We ran r2SCAN+D3(BJ) on rhombohedral HgBe4STe4 (R3m) and found that its volume per atom is 22.8 A^3/atom.